Q: What does r2SCAN give for the Y_Hf defect in monoclinic hafnia (charge -1, atom: O with 2 Hf at 1.99 to 2.08 Å and 1 Y at 2.17 Å, 2.2 Å from the defect)?
A: The ground-state partial charge on oxygen from Bader analysis is -1.31 e and the defect-induced change in the Bader charge on oxygen is -0.02 e.

Q: What does r²SCAN on r²SCAN+rVV10 geometries give for a surface O atom (bonded to Si, and to Hf of the adsorbate; 0.5 Å below the adsorbate-free surface's top heavy atom; one of 2 alike) beside the adsorbed product of the step O-H* + O-HfI3* → (O)2HfI2* + HI (earlier: HfI4 binds at O-H and loses I as HI) on amorphous SiO2 bearing 4.1 OH groups per square nanometer (0.69 nm⁻² coverage) (remark: one small patch, and a learned potential made the glass; the surface is metastable, as it has a lower form; the product may have lower forms)?
A: The Bader effective charge of oxygen in the ground state is -1.40 e, the final-state partial charge on O from Bader analysis, including the charge of the core hole is -0.81 e and the max–min spread in initial-state O 1s chemical shifts among like atoms is 0.12 eV.

Q: What does r²SCAN on r²SCAN+rVV10 geometries give for a surface O atom (bonded to H and Al, and to Si of the adsorbate; 0.5 Å below the adsorbate-free surface's top heavy atom) beside intact adsorbed SiI4 on amorphous Al2O3 bearing 7.2 OH groups per square nanometer (0.90 nm⁻² coverage) (remark: one small patch, and a learned potential made the glass; the surface is metastable, as it has a lower form; at best metastable, as a reacted form is lower)?
A: The Bader effective charge of oxygen in the ground state is -1.55 e and the final-state partial charge on O from Bader analysis, including the charge of the core hole is -1.17 e.